{"formula": "ordered PbSe0.8Te0.2", "sg": "No. 160", "xc": "DFT-PBEsol", "formation enthalpy [eV atom⁻¹]": -0.28}